Computed values

In₆AuGe₂ in #189 / r²SCAN / ωp: 5.94 eV / root mean square (RMS) electron velocity on the Fermi surface: 9.06 ×10⁵ m/s / ρλ: 13.6 ×10⁻¹⁶ Ω m² / minimum unscreened plasma frequency: 5.82 eV / maximum plasma frequency: 6.18 eV / product of bulk resistivity and mean free path (ρ0λ) along the optimal axis: 12.8 ×10⁻¹⁶ Ω m²
Nb₅Zr in #65 / r²SCAN (remark: metallic, and in good metals electrons carry most of the heat) / B/G: 6.17 / longitudinal sound velocity: 4.74 km/s / vt: 1.73 km/s / average elastic wave velocity vm: 1.96 km/s / T_Debye: 220 K / glass limit of κ_lat: 0.64 W/(m K)